Simulation summary

r2SCAN with semicore states run on InGaZnO₄ (amorphous, quench rate = 270 K/ps), O atom (bonded to 2 In and 2 Ga at 1.86 to 2.50 Å), defect-free quenched configuration #2 (remark: such values missed their lab check; a learned potential made the glass) finished: quadrupole coupling C_Q of ¹⁷O = 3.64 MHz